Relaxed structures from a DFT study of interstitial He at the Si core of the Frank partial of vacancy type in SiC (P63mc)

They can include metastable forms and reference structures, such as a clean host or a free molecule. Learned potentials proposed many of the starting structures, and made any amorphous part.

The defect in the dipole's cell (C360HeSi360), relaxed in r2SCAN:
721
Lattice="15.9459 -19.0004 0.0069 16.0182 19.0004 0.1043 0 0 12.3107" pbc="T T T"
Si 21.264 -10.884 0.048
C 15.93 -9.077 0.033
Si 19.466 -8.439 0.05
C 14.186 -6.49 0.048
C 21.248 -8.997 0.055
Si 24.794 -8.035 0.071
C 19.466 -6.556 0.067
C 24.794 -6.162 0.073
Si 15.971 -5.932 0.063
Si 21.219 -5.878 0.075
C 16.015 -4.063 0.091
C 21.218 -4.022 0.091
C 10.701 -3.708 0.064
Si 17.777 -3.442 0.093
Si 12.539 -3.336 0.094
Si 22.947 -3.349 0.109
C 17.849 -1.57 0.115
Si 16.114 -0.936 0.132
Si 21.278 -0.936 0.13
C 21.231 0.899 0.123
Si 19.509 1.543 0.124
C 8.986 2.867 0.118
C 24.7 3.118 0.099
Si 26.532 3.318 0.103
C 14.286 3.411 0.145
C 19.488 3.416 0.111
Si 10.731 3.749 0.147
Si 21.255 3.965 0.103
Si 16.027 4.056 0.128
C 10.687 5.608 0.112
Si 7.12 5.749 0.069
C 21.278 5.833 0.088
C 16.007 5.931 0.108
Si 12.456 6.378 0.112
Si 17.77 6.567 0.1
C 7.127 7.656 0.069
C 12.466 8.258 0.096
C 17.766 8.461 0.086
Si 10.658 8.687 0.089
Si 15.99 9.077 0.089
C 10.66 10.571 0.075
C 12.68 -1.511 0.168
C 23.035 -1.494 0.154
Si 10.972 -0.868 0.223
C 16.105 0.929 0.151
Si 14.376 1.551 0.182
C 11.036 0.92 0.281
Si 24.322 1.338 0.29
Si 9.218 1.026 0.393
Si 6.359 0.23 1.229
C 7.993 -3.32 1.411
Si 4.459 -2.307 1.431
C 4.497 -0.358 1.36
C 16.795 -16.752 1.492
C 18.623 -14.2 1.53
C 13.241 -14.037 1.522
Si 15.038 -13.486 1.53
C 9.733 -11.098 1.531
Si 13.287 -10.821 1.546
C 7.942 -8.39 1.51
Si 11.509 -8.148 1.544
C 6.161 -5.677 1.485
Si 7.966 -5.227 1.469
C 2.629 -2.903 1.463
Si 0.814 0.326 1.457
C 6.352 2.285 1.485
Si 2.676 2.88 1.484
Si 20.411 -13.517 1.554
C 15.043 -11.571 1.551
C 20.402 -11.589 1.579
Si 18.608 -10.997 1.568
C 18.593 -9.1 1.584
C 13.262 -8.931 1.559
C 23.922 -8.745 1.609
Si 16.824 -8.459 1.579
Si 22.114 -8.309 1.601
C 16.832 -6.572 1.599
C 22.109 -6.445 1.611
C 11.511 -6.267 1.559
Si 18.597 -5.942 1.608
Si 13.33 -5.833 1.589
Si 23.859 -5.722 1.619
C 18.624 -4.072 1.629
C 13.386 -3.984 1.629
C 23.834 -3.912 1.627
Si 15.169 -3.419 1.635
Si 20.37 -3.414 1.634
Si 9.811 -3.011 1.606
Si 25.471 -2.968 1.622
C 29.113 -2.933 1.605
Si 24.187 -1.105 1.618
C 30.923 -0.307 1.593
C 25.303 0.424 1.581
Si 27.197 0.541 1.61
Si 22.196 1.498 1.639
C 27.381 2.52 1.612
Si 29.198 3.031 1.616
Si 8.039 3.31 1.632
C 22.097 3.359 1.644
Si 23.88 3.816 1.642
C 8.03 5.221 1.619
C 23.934 5.659 1.629
C 18.64 5.927 1.638
Si 25.756 6.004 1.631
Si 9.777 6.101 1.644
Si 15.124 6.537 1.646
Si 20.418 6.494 1.631
C 9.797 7.985 1.63
Si 7.982 8.377 1.61
C 15.12 8.425 1.631
C 20.418 8.382 1.62
Si 23.992 8.719 1.622
Si 13.327 8.944 1.631
Si 18.655 9.071 1.622
C 13.315 10.847 1.617
C 18.64 10.972 1.611
Si 11.505 11.307 1.612
Si 22.199 11.411 1.608
Si 16.857 11.63 1.612
C 11.488 13.229 1.604
C 16.84 13.554 1.6
Si 13.215 14.086 1.606
Si 18.638 14.17 1.59
Si 14.98 16.749 1.588
C 15.261 -1.555 1.672
C 20.439 -1.559 1.662
Si 13.538 -0.915 1.704
Si 18.697 -0.94 1.661
C 13.557 0.927 1.733
C 18.675 0.924 1.667
Si 16.945 1.561 1.682
C 11.674 3.324 1.696
C 16.89 3.438 1.666
Si 13.406 3.992 1.681
Si 18.641 4.048 1.654
C 13.369 5.844 1.653
C 9.942 -1.178 1.792
Si 11.82 1.508 1.794
C 8.758 -0.069 2.043
C 7.28 -0.563 2.615
Si 7.178 -2.513 2.907
Si 3.575 0.305 2.934
C 14.055 -16.69 3.039
Si 15.884 -16.095 3.038
Si 8.843 -7.851 3.048
C 8.826 -5.951 3.025
Si 5.31 -4.951 3.017
C 5.344 -3.005 2.979
C 1.729 -0.326 2.982
C 3.593 2.237 3.013
Si 5.41 2.909 3.034
C 15.92 -14.172 3.063
Si 17.719 -13.555 3.073
Si 12.389 -13.291 3.067
C 17.718 -11.638 3.1
C 12.388 -11.38 3.082
Si 15.943 -10.969 3.095
Si 21.264 -10.886 3.126
Si 10.638 -10.568 3.072
C 15.931 -9.076 3.112
C 21.248 -9 3.134
C 10.597 -8.677 3.078
Si 14.173 -8.366 3.105
Si 19.468 -8.437 3.128
C 19.471 -6.551 3.144
C 14.186 -6.49 3.126
Si 15.971 -5.931 3.141
Si 10.654 -5.572 3.097
C 10.7 -3.708 3.142
Si 28.158 -2.329 3.144
C 28.098 -0.267 3.126
Si 29.977 0.357 3.131
C 24.728 3.1 3.147
C 5.386 4.871 3.085
Si 7.12 5.748 3.146
C 7.127 7.655 3.146
C 21.301 10.844 3.149
Si 19.536 11.583 3.147
C 14.145 13.496 3.145
C 19.526 13.504 3.131
Si 15.928 14.185 3.138
C 15.905 16.116 3.126
Si 17.732 16.749 3.106
Si 24.797 -8.042 3.153
C 24.798 -6.175 3.155
Si 21.227 -5.87 3.151
Si 26.513 -5.258 3.155
C 16.015 -4.062 3.169
C 21.238 -4.007 3.164
Si 17.777 -3.44 3.171
Si 12.539 -3.336 3.171
Si 22.978 -3.323 3.16
C 26.485 -3.325 3.154
C 17.846 -1.568 3.197
C 12.679 -1.511 3.246
C 23.138 -1.433 3.163
Si 16.114 -0.936 3.211
Si 21.337 -0.911 3.179
C 16.113 0.929 3.228
C 21.271 0.91 3.193
Si 24.476 1.25 3.167
Si 19.54 1.539 3.2
C 8.986 2.867 3.196
Si 26.551 3.332 3.156
C 14.288 3.411 3.222
C 19.49 3.415 3.191
Si 10.731 3.749 3.224
Si 21.254 3.97 3.184
Si 16.028 4.055 3.205
C 26.614 5.256 3.164
C 10.688 5.608 3.19
C 21.277 5.841 3.172
C 16.008 5.93 3.185
Si 23.073 6.332 3.164
Si 12.457 6.377 3.189
Si 17.77 6.567 3.176
C 23.075 8.206 3.161
C 12.467 8.256 3.173
C 17.767 8.461 3.164
Si 10.66 8.685 3.167
Si 21.319 8.952 3.158
Si 15.99 9.077 3.166
C 10.663 10.567 3.153
C 15.972 10.982 3.154
Si 14.172 11.553 3.154
Si 10.971 -0.868 3.301
Si 14.381 1.551 3.259
C 11.035 0.92 3.358
Si 9.217 1.026 3.47
Si 6.358 0.229 4.306
C 4.497 -0.358 4.436
Si 7.965 -5.227 4.547
C 7.993 -3.32 4.489
C 2.628 -2.903 4.54
Si 4.458 -2.308 4.508
Si 0.799 0.324 4.532
C 16.792 -16.753 4.569
C 18.622 -14.201 4.608
C 13.243 -14.033 4.6
Si 15.038 -13.485 4.606
Si 20.41 -13.518 4.632
C 15.045 -11.569 4.629
C 9.732 -11.095 4.608
Si 18.608 -10.997 4.645
Si 13.288 -10.819 4.624
C 13.262 -8.93 4.638
C 7.942 -8.386 4.588
Si 11.509 -8.147 4.623
C 11.511 -6.266 4.637
C 6.16 -5.677 4.562
C 25.353 0.438 4.644
C 6.352 2.285 4.562
Si 2.672 2.879 4.561
C 20.401 -11.59 4.657
C 18.594 -9.099 4.661
C 23.922 -8.749 4.688
Si 16.825 -8.458 4.656
Si 22.115 -8.308 4.677
C 16.835 -6.57 4.677
C 22.112 -6.442 4.688
Si 18.601 -5.939 4.685
Si 13.33 -5.833 4.667
Si 23.86 -5.713 4.691
C 18.633 -4.067 4.704
C 13.385 -3.984 4.706
C 23.836 -3.896 4.696
Si 15.168 -3.419 4.712
Si 20.383 -3.405 4.704
Si 9.811 -3.011 4.684
Si 25.48 -2.962 4.695
C 29.109 -2.93 4.683
C 15.257 -1.556 4.748
C 20.474 -1.547 4.717
Si 24.219 -1.078 4.684
Si 18.718 -0.939 4.728
C 30.907 -0.305 4.662
Si 27.222 0.531 4.666
C 18.691 0.925 4.744
Si 22.25 1.474 4.743
C 27.386 2.529 4.685
Si 29.198 3.033 4.686
Si 8.038 3.31 4.71
C 22.108 3.342 4.716
C 16.89 3.438 4.743
Si 23.888 3.797 4.686
Si 18.64 4.048 4.728
C 8.03 5.221 4.697
C 23.938 5.649 4.694
C 13.369 5.843 4.731
C 18.639 5.927 4.716
Si 25.757 6.008 4.701
Si 9.778 6.101 4.722
Si 15.124 6.537 4.723
Si 20.414 6.502 4.706
C 9.797 7.985 4.708
Si 7.982 8.375 4.688
C 15.121 8.424 4.708
C 20.415 8.387 4.698
Si 23.993 8.725 4.699
Si 13.328 8.944 4.709
Si 18.654 9.073 4.7
C 13.316 10.845 4.695
C 18.639 10.974 4.689
Si 11.507 11.304 4.692
Si 22.199 11.412 4.686
Si 16.856 11.631 4.69
C 11.491 13.222 4.688
C 16.839 13.555 4.678
Si 13.213 14.091 4.683
Si 18.637 14.171 4.668
Si 14.973 16.755 4.665
Si 13.535 -0.915 4.781
C 13.556 0.927 4.808
Si 16.955 1.56 4.759
C 11.674 3.324 4.774
Si 13.406 3.991 4.758
C 9.942 -1.179 4.87
Si 11.82 1.509 4.87
C 8.758 -0.069 5.121
C 7.28 -0.563 5.692
Si 7.178 -2.513 5.984
Si 3.575 0.305 6.009
C 14.055 -16.689 6.116
Si 15.885 -16.095 6.113
C 15.92 -14.172 6.141
Si 12.387 -13.292 6.139
Si 10.637 -10.569 6.15
Si 8.843 -7.851 6.127
C 8.826 -5.952 6.104
Si 5.31 -4.951 6.095
C 5.344 -3.005 6.056
C 1.73 -0.325 6.055
Si 24.491 1.259 6.092
C 3.593 2.237 6.089
Si 5.41 2.909 6.111
Si 17.719 -13.555 6.15
C 17.718 -11.638 6.178
C 12.387 -11.381 6.159
Si 15.943 -10.968 6.172
Si 21.264 -10.885 6.204
C 15.931 -9.075 6.189
C 21.248 -8.999 6.211
C 10.597 -8.678 6.157
Si 14.173 -8.366 6.183
Si 19.469 -8.437 6.205
Si 24.796 -8.04 6.228
C 19.472 -6.551 6.222
C 14.186 -6.49 6.204
C 24.798 -6.173 6.229
Si 15.972 -5.931 6.218
Si 21.227 -5.87 6.226
Si 10.654 -5.572 6.176
Si 26.513 -5.255 6.233
C 16.016 -4.062 6.245
C 21.239 -4.007 6.238
C 10.7 -3.708 6.22
Si 17.778 -3.44 6.244
Si 12.539 -3.336 6.249
Si 22.978 -3.322 6.23
C 26.484 -3.324 6.235
Si 28.156 -2.327 6.223
C 23.134 -1.43 6.221
C 28.093 -0.263 6.215
Si 29.977 0.359 6.203
C 24.715 3.101 6.22
Si 26.547 3.334 6.219
Si 21.249 3.976 6.245
C 5.386 4.872 6.163
C 26.61 5.255 6.238
Si 7.12 5.749 6.224
C 21.276 5.845 6.242
Si 23.073 6.331 6.23
C 7.127 7.655 6.225
C 23.075 8.205 6.235
C 17.766 8.461 6.242
Si 10.66 8.686 6.246
Si 21.319 8.951 6.235
Si 15.99 9.077 6.244
C 10.662 10.569 6.233
C 21.301 10.844 6.227
C 15.971 10.982 6.232
Si 14.172 11.554 6.232
Si 19.536 11.583 6.225
C 14.144 13.497 6.223
C 19.526 13.504 6.209
Si 15.927 14.186 6.216
C 15.905 16.117 6.202
Si 17.732 16.749 6.183
C 17.849 -1.568 6.261
C 12.679 -1.511 6.324
Si 16.114 -0.936 6.282
Si 21.337 -0.912 6.254
C 16.111 0.929 6.299
C 21.273 0.915 6.287
Si 19.537 1.543 6.282
Si 14.379 1.551 6.333
C 8.986 2.867 6.273
C 14.288 3.411 6.3
C 19.488 3.417 6.266
Si 10.731 3.749 6.302
Si 16.028 4.056 6.281
C 10.688 5.608 6.268
C 16.008 5.931 6.263
Si 12.457 6.378 6.267
Si 17.77 6.567 6.253
C 12.467 8.257 6.251
Si 10.971 -0.868 6.378
C 11.035 0.92 6.435
Si 9.217 1.026 6.548
Si 6.358 0.229 7.383
C 4.497 -0.358 7.513
C 16.796 -16.751 7.645
C 6.161 -5.677 7.64
Si 7.965 -5.227 7.625
C 7.993 -3.32 7.567
C 2.629 -2.903 7.617
Si 4.459 -2.307 7.586
Si 0.815 0.326 7.605
C 6.352 2.286 7.64
Si 2.676 2.88 7.637
C 18.624 -14.199 7.685
C 13.239 -14.036 7.677
Si 15.037 -13.485 7.682
Si 20.411 -13.517 7.709
C 15.043 -11.57 7.706
C 20.402 -11.588 7.735
C 9.732 -11.101 7.687
Si 18.608 -10.996 7.722
Si 13.286 -10.822 7.701
C 18.593 -9.099 7.738
C 13.261 -8.932 7.716
Si 16.824 -8.459 7.734
C 7.942 -8.39 7.666
Si 11.509 -8.148 7.701
C 11.511 -6.267 7.715
Si 13.33 -5.833 7.745
Si 24.179 -1.103 7.747
C 30.925 -0.305 7.729
C 25.26 0.456 7.704
Si 27.192 0.562 7.721
Si 23.87 3.814 7.743
Si 18.638 14.17 7.745
Si 14.98 16.752 7.741
C 23.922 -8.744 7.766
Si 22.114 -8.308 7.754
C 16.833 -6.572 7.754
C 22.11 -6.443 7.765
Si 18.598 -5.942 7.762
Si 23.859 -5.719 7.764
C 18.626 -4.071 7.779
C 13.386 -3.984 7.784
C 23.835 -3.907 7.766
Si 15.17 -3.419 7.788
Si 20.374 -3.414 7.774
Si 9.811 -3.011 7.762
Si 25.47 -2.963 7.769
C 29.112 -2.929 7.762
C 15.262 -1.555 7.823
C 20.447 -1.558 7.776
Si 18.7 -0.94 7.797
C 18.669 0.925 7.816
Si 16.94 1.561 7.833
C 27.377 2.527 7.756
Si 29.198 3.034 7.755
Si 8.039 3.31 7.787
C 16.889 3.438 7.821
C 22.082 3.37 7.79
Si 13.406 3.992 7.836
Si 18.639 4.05 7.805
C 8.03 5.221 7.775
C 23.931 5.656 7.764
C 13.369 5.844 7.809
C 18.639 5.928 7.794
Si 25.753 6.002 7.776
Si 9.777 6.101 7.799
Si 15.124 6.537 7.8
Si 20.417 6.496 7.784
C 9.797 7.986 7.786
Si 7.982 8.378 7.766
C 15.12 8.425 7.786
C 20.417 8.383 7.777
Si 23.991 8.719 7.777
Si 13.326 8.946 7.786
Si 18.655 9.071 7.778
C 13.313 10.849 7.773
C 18.64 10.973 7.767
Si 11.504 11.311 7.774
Si 22.199 11.411 7.764
Si 16.857 11.63 7.767
C 11.485 13.237 7.774
C 16.84 13.555 7.755
Si 13.214 14.089 7.762
C 9.942 -1.178 7.947
Si 13.538 -0.915 7.858
C 13.557 0.927 7.885
Si 11.82 1.509 7.947
Si 22.131 1.516 7.858
C 11.674 3.324 7.851
C 8.758 -0.069 8.198
C 7.28 -0.562 8.77
Si 24.274 1.339 9.039
C 5.344 -3.005 9.134
Si 7.178 -2.513 9.062
C 1.734 -0.324 9.133
Si 3.579 0.306 9.087
C 14.065 -16.68 9.19
Si 15.899 -16.086 9.189
C 15.922 -14.168 9.218
Si 17.722 -13.552 9.228
Si 12.379 -13.299 9.215
C 12.383 -11.389 9.237
Si 15.943 -10.97 9.249
Si 10.634 -10.573 9.229
C 10.596 -8.681 9.235
Si 8.843 -7.853 9.204
C 8.827 -5.953 9.181
Si 5.311 -4.951 9.172
C 3.595 2.238 9.167
Si 5.411 2.909 9.188
C 5.387 4.872 9.24
C 17.718 -11.637 9.255
Si 21.265 -10.884 9.282
C 15.93 -9.077 9.267
C 21.248 -8.996 9.29
Si 14.173 -8.367 9.26
Si 19.467 -8.438 9.283
Si 24.794 -8.032 9.309
C 19.468 -6.555 9.3
C 14.186 -6.49 9.281
C 24.792 -6.158 9.313
Si 15.971 -5.932 9.295
Si 21.221 -5.876 9.304
Si 10.654 -5.573 9.253
Si 26.502 -5.235 9.321
C 16.015 -4.063 9.323
C 21.224 -4.018 9.314
C 10.701 -3.708 9.297
Si 17.778 -3.442 9.322
Si 12.54 -3.336 9.326
Si 22.957 -3.345 9.292
C 26.46 -3.274 9.334
Si 28.172 -2.346 9.304
C 17.85 -1.569 9.341
C 23.063 -1.487 9.261
Si 21.289 -0.939 9.312
C 28.139 -0.239 9.272
Si 30.043 0.376 9.265
C 24.689 3.111 9.275
Si 26.524 3.313 9.277
C 19.484 3.417 9.348
Si 21.248 3.973 9.337
C 26.603 5.232 9.319
C 10.688 5.608 9.345
Si 7.12 5.749 9.302
C 21.276 5.838 9.33
C 16.007 5.931 9.341
Si 23.074 6.319 9.314
Si 12.456 6.379 9.345
Si 17.77 6.567 9.332
C 7.127 7.656 9.302
C 23.076 8.197 9.315
C 12.465 8.259 9.329
C 17.766 8.461 9.319
Si 10.658 8.688 9.323
Si 21.32 8.949 9.314
Si 15.99 9.077 9.322
C 10.659 10.572 9.31
C 21.301 10.842 9.304
C 15.972 10.982 9.309
Si 14.173 11.553 9.309
Si 19.537 11.582 9.303
C 14.147 13.496 9.3
C 19.526 13.504 9.287
Si 15.93 14.185 9.293
C 15.909 16.117 9.279
Si 17.736 16.749 9.26
C 12.68 -1.511 9.401
Si 16.114 -0.936 9.361
C 16.106 0.93 9.379
C 21.205 0.897 9.357
Si 19.491 1.544 9.36
Si 14.376 1.551 9.412
C 8.987 2.867 9.351
C 14.287 3.412 9.377
Si 10.731 3.749 9.38
Si 16.027 4.056 9.359
Si 10.972 -0.868 9.456
C 11.036 0.92 9.513
He 25.897 -0.757 9.57
Si 9.218 1.026 9.625
Si 6.359 0.23 10.462
C 7.993 -3.32 10.645
C 4.498 -0.358 10.592
C 16.798 -16.75 10.723
C 7.942 -8.392 10.743
C 6.161 -5.678 10.718
Si 7.966 -5.227 10.702
C 2.63 -2.903 10.696
Si 4.46 -2.307 10.664
Si 0.822 0.327 10.686
C 6.352 2.286 10.718
Si 2.679 2.881 10.716
C 18.624 -14.199 10.763
C 13.234 -14.04 10.755
Si 15.041 -13.487 10.761
Si 20.412 -13.516 10.787
C 15.04 -11.573 10.784
C 20.402 -11.588 10.812
C 9.729 -11.109 10.764
Si 18.608 -10.997 10.8
Si 13.284 -10.824 10.779
C 18.593 -9.1 10.816
C 13.261 -8.933 10.792
C 23.921 -8.744 10.843
Si 16.824 -8.459 10.811
Si 22.116 -8.302 10.833
Si 11.509 -8.148 10.778
C 16.832 -6.572 10.832
C 22.112 -6.433 10.844
C 11.512 -6.267 10.792
Si 18.596 -5.943 10.84
Si 13.33 -5.833 10.822
Si 23.86 -5.691 10.849
Si 9.811 -3.011 10.839
C 29.119 -2.933 10.839
C 30.929 -0.301 10.815
Si 27.626 0.616 10.84
C 23.917 0.756 10.833
C 27.354 2.495 10.842
Si 29.229 3.043 10.84
Si 23.879 3.772 10.849
Si 7.981 8.378 10.843
C 18.64 10.973 10.844
Si 11.505 11.31 10.847
Si 22.199 11.41 10.842
Si 16.857 11.63 10.845
C 11.489 13.232 10.842
C 16.841 13.554 10.833
Si 13.218 14.083 10.839
Si 18.639 14.17 10.823
Si 14.987 16.751 10.82
C 18.625 -4.072 10.859
C 13.386 -3.984 10.861
C 23.824 -3.86 10.858
Si 15.17 -3.419 10.867
Si 20.374 -3.418 10.86
Si 25.438 -2.871 10.878
C 15.262 -1.555 10.903
C 20.452 -1.559 10.873
Si 23.889 -1.072 10.882
Si 13.538 -0.915 10.936
Si 18.699 -0.942 10.884
C 18.658 0.922 10.901
Si 22.088 1.435 10.884
Si 16.933 1.56 10.916
Si 8.039 3.311 10.865
C 11.674 3.324 10.929
C 22.101 3.3 10.871
C 16.886 3.438 10.9
Si 13.406 3.992 10.914
Si 18.635 4.051 10.887
C 8.03 5.221 10.852
C 23.929 5.626 10.852
C 13.369 5.844 10.886
C 18.638 5.928 10.872
Si 25.749 5.99 10.859
Si 9.777 6.101 10.877
Si 15.124 6.537 10.878
Si 20.415 6.499 10.865
C 9.796 7.986 10.863
C 15.12 8.425 10.864
C 20.416 8.384 10.855
Si 23.991 8.717 10.855
Si 13.326 8.945 10.864
Si 18.654 9.072 10.856
C 13.314 10.848 10.85
C 9.943 -1.178 11.025
C 13.556 0.927 10.964
Si 11.82 1.509 11.026
C 8.759 -0.069 11.276
C 7.281 -0.562 11.848
Si 7.178 -2.513 12.14
Si 5.311 -4.951 12.25
C 5.344 -3.005 12.212
C 1.734 -0.324 12.214
Si 3.578 0.306 12.166
C 3.595 2.238 12.245
C 14.062 -16.686 12.273
Si 15.898 -16.089 12.271
C 15.921 -14.17 12.295
Si 17.721 -13.553 12.306
Si 12.382 -13.297 12.303
C 17.718 -11.637 12.332
C 12.384 -11.387 12.314
Si 15.942 -10.97 12.328
Si 10.635 -10.572 12.304
C 10.597 -8.681 12.31
Si 14.173 -8.367 12.337
Si 8.843 -7.852 12.281
C 8.827 -5.953 12.258
Si 10.654 -5.573 12.33
Si 5.411 2.909 12.266
C 5.387 4.872 12.318
Si 17.736 16.749 12.339
Si 26.507 -5.246 12.384
C 26.473 -3.299 12.384
Si 28.168 -2.355 12.377
C 28.115 -0.27 12.384
Si 30.047 0.369 12.374
C 26.607 5.238 12.395
Si 23.074 6.319 12.395
C 23.076 8.197 12.392
Si 21.32 8.949 12.392
C 21.302 10.842 12.382
C 15.972 10.981 12.387
Si 14.173 11.552 12.387
Si 19.537 11.582 12.38
C 14.147 13.495 12.378
C 19.526 13.504 12.364
Si 15.93 14.184 12.371
C 15.909 16.117 12.358
